First-principles data

1. D022 NbAl3 in I4/mmm, In atom occupying a Nb lattice site, 20% In: r²SCAN lattice constant a 3.923 Å, lattice constant c 8.468 Å, mean distance from the doped site to its 12 nearest neighbours 2.906 Å, change in volume per atom 3.364 %
2. Nb2WSi6 in C222, neutral W vacancy, 36-atom cell: r²SCAN density of states within about 0.4 eV of the Fermi level 0.301 states/eV per atom
3. tetrataenite (NiFe), Pb atom occupying a Fe lattice site, 1 in 16: MACE-MPA-0 (machine-learned potential) substitution energy 1.73 eV
4. CoCu5Al in I4mm: EAM (force field) shear modulus (Hill average) 35.01 GPa, Young's modulus (Hill average) 94.44 GPa, elastic constant C11 160.3 GPa, elastic constant C12 47.83 GPa, elastic constant C13 94.84 GPa, elastic constant C33 153.5 GPa
5. Sc4FeRh3 in I4/mmm, (100) surface, 8.9 Å film: GGA-PBEsol work function 4.11 eV
6. YScAu2Ga2 (11-20) in P-3m1, 6.6 Å film: HSE density of states within about 0.2 eV of the Fermi level 0.566 states/eV per atom
7. LaCu2O4 in I41/a, neutral O vacancy, 28-atom cell, from the pure elements: MACE-MPA-0 (machine-learned potential) formation energy 2.35 eV
8. Sr2Pt2In (100) in C2/c, 14.9 Å film: HSE density of states within about 0.2 eV of the Fermi level 0.432 states/eV per atom
9. MnZnTi2O6 in R3: HSEsol calculated widest gap near the Fermi level 3.127 eV, calculated gap between filled and empty levels 3.127 eV, largest spin moment on one atom 4.527 μB
10. Cs2In2As2O (110) in C2/m, 12.1 Å film: DFT-LDA electron affinity 2.73 eV
11. BaVO3Cl in Pnma, F atom occupying an O lattice site (2-fold site), 1 in 24: vdW-DF-C09 (remark: doubtful: it includes the strain energy of another functional's geometry) substitution energy -0.19 eV
12. Na5InO4 in Pmmn, (010) surface, 7.6 Å film: DFT-LDA calculated band gap 1.38 eV
13. ThOPo in P4/nmm, sheet, 1 layer: HISS calculated band gap 1.73 eV
14. TiMnAl2 in P4/mmm, neutral antisite Al on the Mn sublattice, 32-atom cell, from the pure elements: r²SCAN formation energy 0.39 eV
15. Li2BaCaP2 in P-3m1, (11-20) surface, 6.6 Å film: HSE mean distance to the nearest neighbour 2.639 Å, distance between the film's outermost nuclei 5.252 Å, shortest distance between two atoms 2.412 Å
16. Pb4O2SBr2 in C2/m: GGA-PBEsol bulk modulus 31 GPa
17. Au4In2SnSb in Pmm2: HSE density of states within about 0.4 eV of the Fermi level 0.336 states/eV per atom
18. Sc2WBiO8 (010) in Cmmm, 3.4 Å film: r2SCAN+rVV10 work function 5.68 eV
19. CrMn2Al in P4/mmm, Ga atom occupying an Al lattice site, 25% Ga: r²SCAN (remark: doubtful) lattice constant a 3.104 Å, lattice constant c 5.964 Å, mean distance from the doped site to its 14 nearest neighbours 2.843 Å, change in volume per atom 0.090 %
20. SbAs in Imm2: r2SCAN+D3(BJ) energy of mixing from Sb and As in the Imma structure -15.88 meV/atom
21. TaNb2Rh3 in P4/mmm, neutral interstitial O atom, 24-atom cell: GGA-PBEsol density of states within about 0.4 eV of the Fermi level 0.723 states/eV per atom
22. Ba2CuGa3Al4 in P-4m2, neutral Ga vacancy (5-fold site), 30-atom cell: r²SCAN density of states within about 0.4 eV of the Fermi level 0.347 states/eV per atom
23. RbYTl2I6 in R3: PET-MAD-S 1.6 (machine-learned potential) bulk modulus 11 GPa
24. HfPt2O6 (10-10) in P-31m, 13.5 Å film: GGA-PBEsol surface energy 2.54 J/m2